Calculations on an O atom (bonded to 3 In and 1 Zn at 2.01 to 2.36 Å) in amorphous InGaZnO_x (In/Ga/Zn molar ratio 5/1/3) (defect-free, quenched sample 6) with HSE06 on r²SCAN geometries (remark: such values missed their lab check; a learned potential made the glass) yield a ¹⁷O quadrupole coupling constant (C_Q) of -3.00 MHz. Calculations on the band of the scissor of NH2 bonded to Si (3 modes per cell) at the reacting site before the step N-H* + RuCp2 → N-Ru(C5H5)* + CpH on β-Si₃N₄(0001) surface terminated with 6.0 NH₂ and 6.0 NH per nm² (1.5 nm² cell) with rev-vdW-DF2 (remark: not checked against measurements) yield an infrared band strength per cell for out-of-plane polarisation of 87 km/mol. With r2SCAN, we obtain for a Ga atom (bonded to 5 O; to 6 O without the defect; 2.22 Å from the defect) at an O vacancy with one H 3.9 Å away (charge -1; as H on metal; the missing O was bonded to 2 Ga and 1 Zn; the metals nearest to the vacant site are Zn at 1.2 Å, Ga at 1.8 Å, Ga at 2.2 Å, Zn at 3.1 Å and Zn at 3.6 Å) in amorphous InGaZnO_x (In/Ga/Zn molar ratio 1/3/2) (remark: such values missed their lab check; a learned potential made the glass; metals trap two of the electrons, and in HSE06 such forms are almost never as stable as charge +1; includes a lasting rearrangement of the glass) a ⁷¹Ga quadrupole coupling constant (C_Q) of -10.9 MHz and an asymmetry ηQ of the quadrupole coupling tensor of 0.67. With r²SCAN on r²SCAN+rVV10 geometries, we obtain for intact adsorbed SiMe3(NH2) on α-cristobalite SiO₂(101) with 4.9 Q³ silanols/nm² (coverage 0.61 per nm²) a ΔE_vac (adsorbate-covered minus adsorbate-free surface) of -0.40 eV. Calculations on the reaction RuO₄* → RuO₃* + O* on Ru/Si-terminated CsCl-type RuSi(110) precovered with 4.1 I per nm² (0.97 nm² cell) with rev-vdW-DF2 (remark: this method missed its lab check on clean surfaces' barriers; the surface itself rearranges; the layer rearranges into a higher form than its reference, and a lower one may exist; an earlier saddle may be higher) yield a reaction barrier measured from the adsorbed reactant of 0.04 eV, a saddle-point energy with respect to the gaseous reactant of -3.65 eV and a ΔETS relative to the clean surface (gas-phase reference for both) of 0.20 eV. With TASK, we obtain for an O-vacancy defect close to the HfO₂-on-GaAs(001) interface (GaAs termination: Ga) (3.5 Å into the amorphous HfO2 from interface 2, the lower cation-terminated (001) face of GaAs against HfO2, at a site bonded to 2 Hf) (remark: one site in one model; includes a wider rearrangement of the stack; the defect moves or rebonds away from this site; a lower structure may be missing; the same calculation in HSE06 missed its lab check) a disproportionation energy U_eff for 2 D^q → D^(q+1) + D^(q−1), q = +1 of -0.55 eV. With r²SCAN with a full core hole, we obtain for an O atom (of a hydroxyl; neighbours Zn at 2.01 Å (which has 4 O), Zn at 2.06 Å (4 O), Zn at 2.10 Å (4 O); H at 0.968 Å; 0.97 Å from the defect) at interstitial H (charge +1; as a hydroxyl; nearest metals Zn at 2.6 Å, Zn at 2.6 Å, Zn at 2.7 Å, Zn at 3.1 Å and Ga at 3.4 Å) in amorphous Ga-Zn-O with Ga:Zn = 1:5 (1 eV broadening, energy scale calibrated to ZnO's measured peak) (remark: such values missed their lab check; a learned potential made the glass; includes a lasting rearrangement of the glass) an O K-edge onset energy (σ = 0.25 Mb) of 533.69 eV, an O K-edge XAS centroid (528–548 eV) of 539.58 eV, an O K-edge NEXAFS peak position (1st of 3) of 535.7 eV, an O K-edge NEXAFS peak energy (2nd peak out of 3) of 538.8 eV and an O K-edge photoabsorption peak location (no. 3 of 3) of 544.4 eV. With r²SCAN on HSE06 geometries, we obtain for a Nb-on-Si substitution in 4H-silicon carbide in P6₃mc (4H polytype, charge 0, spin 1/2, on the quasi-cubic site of Si, about C1 symmetry, nucleus: Nb with 4 C at 2.02 to 2.12 Å, part of the defect and with the most spin) (remark: transition-metal guests' couplings missed their lab check; not fully relaxed; much of the isotropic part may be the PAW potential's error; the PAW potential put a test molecule's isotropic part far off; the orbital term is left out, and may be large; in a test radical the isotropic part was over 25% off the all-electron value) a ⁹³Nb Fermi contact hyperfine coupling a_iso of -160 MHz. Calculations on an In atom (neighbours O at 2.07, 2.08, 2.23, 2.23, 2.29 and 2.32 Å; nearest metal Ga at 3.00 Å; 2.61 Å from the defect) at interstitial H (charge +1; as a hydroxyl; nearest metals Ga at 2.5 Å, In at 2.6 Å, In at 2.6 Å, In at 2.8 Å and Zn at 3.2 Å) in amorphous InGaZnO_x (In/Ga/Zn molar ratio 2/3/1) with HSE06 ΔSCF on r²SCAN geometries (remark: not checked against measurements; a learned potential made the glass; includes a lasting rearrangement of the glass; without the cell's charged background, about 0.2 eV higher per unit of positive charge) yield an In 3d XPS binding energy shift vs. the mean over In atoms in the defect-free film of 0.10 eV. Calculations on Ag on Zn's site next to S on O's site in wurtzite ZnO in P63mc (charge 0, nearly C3v symmetry) with HSE06 at r²SCAN's lattice yield an average distance between the defect S atom and 3 neighboring Zn atoms of 2.265 angstrom. With PBEsol on HSE06 geometries, we obtain for the Y vacancy neighboring a F-on-O substitution in bixbyite yttrium(III) oxide (charge -1, spin 1/2, on the Y site with 6 O at a mean 2.28 Å, about C1 symmetry, nucleus: Y with 6 O at 2.21 to 2.37 Å, 2.28 Å from the atom with the most spin) (remark: this charge is never the stable one; the isotropic part lacks core polarization) an isotropic hyperfine constant a of yttrium-89 of 6.38 MHz and an A_dip(⁸⁹Y) (A∥ = A_iso + 2A_dip) of -0.18 MHz. Calculations on a surface Ta atom (bonded to 5 N, and to O of the adsorbate; 0.6 Å below the adsorbate-free surface's top heavy atom; one of 4 alike) beside intact adsorbed dicobalt hexacarbonyl tert-butylacetylene on clean c-TaN(100) with a distorted structure (coverage 0.65 per nm²) with PBEsol ΔSCF on r²SCAN+rVV10 geometries (remark: its lab check passed, but had no case like this; the thin slab distorts; the surface is metastable, as it has a lower form; a lower magnetic state wasn't used; partly dissociated, with a bond stretched by over 18%; the slab is probably too thin, so it may be 0.4 eV off; its calibration, in a metal, may not carry over) yield a Ta 4f7/2 core-level binding energy relative to EF (calibrated against one experimental peak) of 23.88 eV. With rev-vdW-DF2//r²SCAN+rVV10, we obtain for the ligand transfer F* + Hhfac → hfac* + HF, which hands hfac to a top Al atom (originally bonded to 5 F) on α-AlF3(11-20) (1.39 nm² cell) (remark: r2SCAN+rVV10 missed its lab check on barriers) a forward activation barrier starting from the adsorbed reactant of 1.35 eV, a relative energy of the transition state, with the separated reactants as zero of -0.16 eV and a reverse barrier from the adsorbed products of 0.41 eV. With r²SCAN on HSE06 geometries, we obtain for a Mn-on-Sn substitution in rutile stannic oxide (charge -1, spin 2, about C2h symmetry, nucleus: Mn with 6 O at 1.95 to 2.12 Å, part of the defect and with the most spin) a spin density integrated over the atom's Voronoi cell of 3.758 electrons. With DD-r²SCAN, we obtain for a Sn-on-Hf substitution neighboring a Lu-on-Hf substitution in monoclinic hafnium dioxide in P2₁/c (in its lowest form at each charge) (remark: not checked against measurements) a relaxation volume in charge state 0 of 7.4 Å³. Calculations on H interstitial in amorphous In-Hf-O (In:Hf = 5:1) (mean over sites) with r2SCAN (remark: a learned potential made the glass; not checked against measurements) yield an Em,min for one proton hop to another O, q = +1 of 0.66 eV. Calculations on a N-on-O substitution neighboring a F-on-O substitution in ordered Hf₀.₅Zr₀.₅O₂ in Pc (polar orthorhombic phase, Hf and Zr in alternate (001) planes, charge +1, spin 1/2, on the O site with 1 Hf and 2 Zr at a mean 2.11 Å and the O site with 2 Hf and 1 Zr at a mean 2.11 Å, about C1 symmetry, nucleus: O with 2 Zr at 2.03 to 2.14 Å and 1 Hf at 2.14 Å, 2.82 Å from the atom with the most spin) with DD-PBE0 on HSE06 geometries (remark: this charge is never the stable one) yield an isotropic hyperfine interaction with the oxygen-17 nucleus of -9.11 MHz, a ¹⁷O anisotropic hfi parameter (A∥ − a)/2 of -4.12 MHz, a nuclear quadrupole coupling constant of ¹⁷O of 1.73 MHz and a spin density integrated over the atom's Voronoi cell of 0.023 electrons. Calculations on Ga on Si's site near the interface of Si3N4 on the polar faces of GaN (5.0 Å into the amorphous Si3N4 from interface 2, the N face, (000-1), of GaN against Si3N4, at a site bonded to 4 N) with r2SCAN (remark: one site in one model; the same calculation in HSE06 missed its lab check) yield a defect transition level (0/-1) above EV of GaN of 1.64 eV. Calculations on vacancy-compensated Zn-doped ZrO₂ (monoclinic, P21/c) with 3.12% Zn on cation sites and 1.56% vacancies on O sites (clamped to the polar phase's (111) plane at +2% biaxial strain, in its own lowest orientation, one quasi-random Zr31ZnO63 cell) with r2SCAN (remark: not checked against measurements) yield a ΔE vs. polar Pca21 film of -14.6 meV per formula unit. With PBEsol at r²SCAN's lattice, we obtain for a N-on-O substitution neighboring a N-on-O substitution in rhombohedral lanthanum aluminum oxide in R-3c (charge 0, C1 symmetry) a d(N–N) at the defect of 1.611 angstrom. With PBEsol, we obtain for the band of the Si-O stretch of O bonded to Ga and Si (one mode per cell) at the reacting site before the step O-H* + O-Si(SiCl3)Cl2* → (O)2Si(SiCl3)Cl* + HCl (earlier: Si2Cl6 binds at O-H and loses Cl as HCl; SiCl3 = trichlorosilyl) on amorphous InGaZnO4 with 6.9 OH per nm² (1.2 nm² cell) (remark: not checked against measurements; one small patch, and a learned potential made the glass; rough, from few k-points) an IR intensity per cell summed over both in-plane directions of 470 km/mol. Calculations on [Rh(C₂H₇NO)(H₂O)₄]³⁺ in aqueous solution (octahedral, singlet, ligand bound by 1 alcohol OH and 1 amine N, protonated at coordinated alcohol O; ligand, in any protonation state: ethanolamine) with ωB97M-V/SMD//B3LYP-D4 with no outer waters (remark: a structure keeps a stray imaginary mode) yield a partial charge on Rh from IAO population analysis of 1.37 e, an intrinsic atomic orbital charge on the ethanolamine ligand of 0.69 e, a mean IAO charge of the aqua ligands of 0.24 e and a max q_IAO(H) of 0.456 e. Calculations on a substitutional W dopant in diamond-cubic germanium in Fd-3m (at the measured lattice, charge 0, spin 1, about Td symmetry, nucleus: W with 4 Ge at 2.48 Å, part of the defect and with the most spin) with PBEsol on HSE06 geometries (remark: transition-metal guests' couplings missed their lab check; much of the isotropic part may be the PAW potential's error; the PAW potential made test molecules' isotropic parts too large; the orbital term is left out, and may be large; the isotropic part lacks core polarization) yield a ¹⁸³W Fermi contact coupling a_iso of -15.0 MHz. Calculations on the reaction CuCl* + Si(CH3)3* → Cu* + SiCl(CH3)3* on Cu(111) with rev-vdW-DF2 (remark: this method missed its lab check; the path's real top is probably higher; only an estimate, as no saddle converged) yield an activation energy relative to the separately adsorbed reactants of 1.59 eV. With transition-state theory on RPBE//r²SCAN+rVV10, we obtain for the etch step (*Si)GeCl3 + Cl(g) → *Si• + GeCl4(g) (Cl• breaking the last Ge-Si back bond, from the Ge side; once the site has reacted with 2 Cl2) on Si₀.₅Ge₀.₅(100)-(2×1) with one Cl per dimer atom (at a site where one Ge atom starts bonded to Cl at 2.17, Cl at 2.17, Cl at 2.17, Si at 2.52 Å, 1.22 nm² cell) (remark: r2SCAN+rVV10 missed its lab check on barriers; includes the strain of a crowded layer; one random arrangement of the alloy; semilocal DFT tends to lower or remove radicals' barriers; without the halogen atom's spin-orbit coupling) a lg(r/s⁻¹) per free surface site at 25 °C, starting from the gas at a pressure of 1 Torr of -0.9, a lg(r/s⁻¹) per free surface site at 250 °C, starting from the gas at a pressure of 1 Torr of 1.3 and a lg(r/s⁻¹) per free surface site at 600 °C, starting from the gas at a pressure of 1 Torr of 2.5. Calculations on Mn₁ on 1.5% biaxially strained (tensile) graphene with r²SCAN+rVV10 (remark: this method missed its lab check on metal adatoms) yield an adsorption energy relative to the free atom (negative = bound) of -0.529 eV. With LAK on r²SCAN geometries, we obtain for a Ga atom (bonded to 5 O; 3.09 Å from the defect) at interstitial H (charge -1; as a hydroxyl; nearest metals Ga at 2.3 Å, Ga at 2.5 Å, Ga at 2.6 Å, Ga at 2.7 Å and Ga at 2.9 Å) in amorphous In-Ga-O with In:Ga = 1:5 (remark: such values missed their lab check; a learned potential made the glass; metals trap two of the electrons, and in HSE06 such forms are almost never as stable as charge +1; includes a lasting rearrangement of the glass) a ⁷¹Ga quadrupole coupling constant (C_Q) of -18.8 MHz. Calculations on adsorbed CH₂CH(CH₂)O on Ir(100) with rev-vdW-DF2 (remark: this method missed its lab check) yield a ΔE_form with CH₄, H₂O and H₂ gases as the energy reference of 1.78 eV. With LDA, we obtain for antipolar orthorhombic (Pbca) Hf0.5Zr0.5O2 with Cr on 12.5% of the cation sites and compensating vacancies on 3.12% of the O sites (stress-free, one quasi-random Hf14Zr14Cr4O62 cell) (remark: not checked against measurements) a calculated band gap (counting any defect levels) of 1.19 eV. With r2SCAN, we obtain for Ar at a vacancy trap on the Ta sublattice of ditantalum nitride in P-31m (remark: not checked against measurements; the lowest interstitial has a host atom off its site, which may take a high barrier to reach; in the undisturbed crystal it would dissolve less, bind to vacancies more strongly and perhaps move faster) a common logarithm of the vacancy content per matrix atom that puts half of the Ar in Ar–vacancy complexes at 100 °C of -86.4, a common logarithm of the vacancy content per matrix atom that puts half of the Ar in Ar–vacancy complexes at 400 °C of -48.0 and a common logarithm of the vacancy content per matrix atom that puts half of the Ar in Ar–vacancy complexes at 800 °C of -30.2. Calculations on the gas-phase ligand exchange CuCl + GeH4 → CuH + GeH3Cl with ωB97M-V//ωB97X-D3(BJ) (remark: not checked against measurements) yield an enthalpy of reaction at 298 K of 54.8 kJ/mol, a Gibbs free energy of reaction at 100 °C and 1 bar of 52.7 kJ/mol, a Gibbs free energy of reaction at 200 °C and 1 bar of 52.1 kJ/mol, a Gibbs free energy of reaction at 300 °C and 1 bar of 51.3 kJ/mol and a Gibbs free energy of reaction at 400 °C and 1 bar of 50.5 kJ/mol. Calculations on Cl on S's site next to interstitial H in 2H-WS2 in P63/mmc (2H polytype, at the measured lattice, charge 0, Cs symmetry, local vibrational mode: the highest of 6, mainly a stretch of W-H) with r2SCAN yield a 1D anharmonic fundamental frequency along this mode of 2252 cm^-1, an anharmonic first-overtone frequency of 4414 cm^-1, a ν_anh(0→1) with D replacing H of 1615 cm^-1, a ν(H)/ν(D) (anharmonic) of 1.394 and a relative anharmonic shift from the harmonic wavenumber of -3.7 %.